r2SCAN+U predicts that the (01-12) face of GdCuO<sub>2</sub> (R-3m) has an ionization energy of 5.0 eV. r2SCAN+U+rVV10 predicts that the (112) face of CaCuF<sub>4</sub> (I4/mcm) has an ionization energy of 8.2 eV. r²SCAN gives the (010) face of Ag<sub>2</sub>NiF<sub>4</sub> (Pbam) an ionization energy of 6.4 eV. r2SCAN+rVV10 predicts that the (100) face of rocksalt cesium iodide has an ionization energy of 5.7 eV. In experiments on CsI (Pm-3m), the ionisation energy is 6.4 eV (photoemission threshold). r2SCAN+rVV10 predicts that the (20-1) surface of Ge3AsP2 (C2/m) has an ionization energy of 5.3 eV. r2SCAN+rVV10 predicts that the (11-20) face of lanthanum formate (La(HCO<sub>2</sub>)<sub>3</sub>) (R3m) has an ionization energy of 7.0 eV. r²SCAN gives the (11-20) surface of Hg5Se4S (R3m) an ionization energy of 5.5 eV. r2SCAN+rVV10 gives the (01-11) face of Gadox (Gd<sub>2</sub>O<sub>2</sub>S) an ionization energy of 5.3 eV. r2SCAN+rVV10 gives the (001) face of C<sub>6</sub>H<sub>18</sub>B<sub>10</sub>O<sub>2</sub> (P-1) an ionization energy of 7.0 eV. r2SCAN+rVV10 gives the (100) face of Ag<sub>2</sub>GeTe<sub>2</sub>S (Cmc2<sub>1</sub>) an ionization energy of 5.2 eV. r2SCAN+rVV10 gives the (110) face of Sr<sub>2</sub>MgTeO<sub>6</sub> (C2/m) an ionization energy of 4.6 eV. r²SCAN predicts that the (102) surface of GaAlP2 (I-42d) has an ionization energy of 5.8 eV. r²SCAN gives the (130) surface of LaHf3N5 (Cmcm) an ionization energy of 3.4 eV. r²SCAN gives the (100) face of IrPSe (P2<sub>1</sub>3) an ionization energy of 5.3 eV. r²SCAN gives the (100) face of Li<sub>2</sub>GeN<sub>2</sub> (P2<sub>1</sub>/c) an ionization energy of 4.2 eV. r²SCAN predicts that the (102) surface of Mg2CdZnO4 (I-42m) has an ionization energy of 5.7 eV. r²SCAN gives the (001) face of triclinic copper(II) tungstate an ionization energy of 6.9 eV. r²SCAN gives the (001) face of vanadium oxyphosphate (VO(PO<sub>4</sub>)) (P4/nmm) an ionization energy of 7.9 eV. r2SCAN+rVV10 predicts that the (010) face of MgSbF<sub>5</sub> (P2<sub>1</sub>/c) has an ionization energy of 5.8 eV. r²SCAN gives the (11-2) face of PrIO<sub>5</sub> (C2/c) (remark: 4f levels left out) an ionization energy of 6.9 eV. r2SCAN+U predicts that the (11-3) face of Sr<sub>2</sub>FeTaO<sub>6</sub> (P2<sub>1</sub>/c) has an ionization energy of 5.8 eV. r²SCAN predicts that the (100) surface of CdO (Fm-3m) has an ionization energy of 5.0 eV. r2SCAN+rVV10 predicts that the (0001) face of GeSb<sub>2</sub>Se<sub>4</sub> (R-3m) has an ionization energy of 5.5 eV. r2SCAN+rVV10 gives the (110) surface of Y3InSe6 (Cmc21) an ionization energy of 5.8 eV.